Compound, Symmetry, Case, Theory, Computed E_gap [eV], measured
trigonal PbTi2SiO8, "P3m1, no. 156", P = 2 GPa, GGA-PBEsol, 1.84, -
hexagonal InPbAsI2, "P-6m2, no. 187", -, HSE, 0.00, -
orthorhombic Sn2CSi5, "Cmm2, no. 35", uniaxial [100] strain of -1%, GGA-PBEsol, 0.00, -
rhombohedral tungsten disulfide, -, sheared by +1.2% between the [1-100] and [0001] axes, GFN1-xTB (tight binding), 1.83, "unstrained WS2 (3R, R3m): optical gap 2.07 eV"
rhombohedral Li5NCl2, "R-3m, no. 166", uniaxial [1-100] strain of +1.5%, PBEsol+D3(BJ), 1.90, -
orthorhombic Cu2AuAg, "Pmm2, no. 25", "+1% (001) biaxial strain, out-of-plane dimension fixed", PBE+D3, 0.00, -
Cd2SeTe, R3m, -, HSE, 1.09, -
orthorhombic HfTiB2, "Pmc21, no. 26", "-4.5% (001) biaxial strain, out-of-plane dimension fixed", GGA-PBEsol, 0.00, -
monoclinic HfSnGe4Si2O16, "Cm, no. 8", -, HSE06@PBE, 4.03, -
tetragonal CdHgBr2I2, "P-4m2, no. 115", uniaxial [110] strain of +0.5%, PBE+D3, 1.18, -
gamma-Zn3P2O8, -, uniaxial [010] strain of -1%, GGA-PBEsol, 3.57, -
rhombohedral PbGe2C, "R3m, no. 160", biaxially strained by +1.6% in the (11-20) plane, LAK, 0.00, -